Computed values

saturated AlN(101̄0) with one Al–OH bond per topmost Al and one N–H bond per topmost N, gain peak (mostly the O-H stretch of hydrogen-bonded OH bonded to Al) in the infrared difference spectrum (after less before, reacting groups only, field normal to the surface, 20 cm-1 line width) of the step O-H* + SiMe3(NMe2) → O-SiMe3* + HNMe2, 0.9 nm² cell / r2SCAN+rVV10 (remark: not checked against measurements; the product may have lower forms) / height-matched single-line IR intensity gained per simulation cell 4.8 km/mol
β-Si₃N₄(0001) (NH₂: 6.0 nm⁻², NH: 6.0 nm⁻²), gain peak (mostly the N-H stretch of hydrogen-bonded NH bonded to two Si; the lower in wavenumber of 2 such) in the infrared difference spectrum (after less before, reacting groups only, field normal to the surface, 20 cm-1 line width) of the step N-H* + SiCl4 → N-SiCl3* + HCl, 1.5 nm² cell / r2SCAN+rVV10 (remark: not checked against measurements; the product may have lower forms) / height-matched single-line IR intensity gained per simulation cell 150 km/mol
(2×1) reconstruction of clean Si(001), gain peak (mostly the Ge-H stretch of GeH2 bonded to C and Si) in the infrared difference spectrum (after less before, reacting groups only, field normal to the surface, 20 cm-1 line width) of the step GeH3CH3(g) → GeH2CH3* + H* (at the two atoms of one dimer (bare Si and bare Si)), 2.4 nm² cell / r2SCAN+rVV10 (remark: not checked against measurements; the product may have lower forms) / height-matched single-line IR intensity gained per simulation cell 32 km/mol
hydroxylated (101) face of α-cristobalite SiO₂ with 4.9 OH nm⁻² present as single silanols, gain peak (mostly the O-H stretch of weakly hydrogen-bonded OH bonded to Si) in the infrared difference spectrum (after less before, reacting groups only, field normal to the surface, 20 cm-1 line width) of the step O-SiMe3* + ZnEt2 → O-ZnEt* + SiMe3Et (earlier: SiMe3(NMe2) binds at O-H and loses NMe2 as HNMe2), 1.6 nm² cell / r2SCAN+rVV10 (remark: not checked against measurements; the product may have lower forms) / height-matched single-line IR intensity gained per simulation cell 86 km/mol
clean Al(111) surface, gain peak (mostly the symmetric C-H stretch of CH3 bonded to N; the higher in wavenumber of 2 such) in the infrared difference spectrum (after less before, reacting groups only, field normal to the surface, 20 cm-1 line width) of the step Hf(NMe2)4 → Hf(NMe2)3* + NMe2*, 1.1 nm² cell / r2SCAN+rVV10 (remark: not checked against measurements; the product may have lower forms) / height-matched single-line IR intensity gained per simulation cell 70 km/mol
hydrogen-terminated diamond (111) surface with one H on each surface C, gain peak (mostly the bend of CH bonded to three C) in the infrared difference spectrum (after less before, reacting groups only, field normal to the surface, 20 cm-1 line width) of the step C-H* + MoO2Cl2 → C-MoO2Cl* + HCl, 0.9 nm² cell / r2SCAN+rVV10 (remark: not checked against measurements; the product may have lower forms) / height-matched single-line IR intensity gained per simulation cell 1.5 km/mol
hydroxylated α-Al₂O₃(0001) slab bearing 15.3 bridging OH per square nanometer of surface, gain peak (mostly the symmetric C-H stretch of CH3 bonded to O) in the infrared difference spectrum (after less before, reacting groups only, field normal to the surface, 20 cm-1 line width) of the step O-H* + SiPh(OMe)3 → O-SiPh(OMe)2* + MeOH, 1.4 nm² cell / r2SCAN+rVV10 (remark: not checked against measurements; the product may have lower forms) / height-matched single-line IR intensity gained per simulation cell 37 km/mol
TiN(111) with a full layer of O where the next N would be and H on 1/3 of those O, gain peak (mostly the umbrella of CH3 bonded to Si) in the infrared difference spectrum (after less before, reacting groups only, field normal to the surface, 20 cm-1 line width) of the step O-H* + SiMe3(NMe2) → O-SiMe3* + HNMe2, 0.9 nm² cell / r2SCAN+rVV10 (remark: not checked against measurements; an idealized termination; the product may have lower forms) / height-matched single-line IR intensity gained per simulation cell 24 km/mol
bare β-Ga2O3(010), gain peak (mostly the umbrella of CH3 bonded to Si) in the infrared difference spectrum (after less before, reacting groups only, field normal to the surface, 20 cm-1 line width) of the step SiMe3(NMe2) → SiMe3* + NMe2*, 1.4 nm² cell / r2SCAN+rVV10 (remark: not checked against measurements; the product may have lower forms) / height-matched single-line IR intensity gained per simulation cell 12 km/mol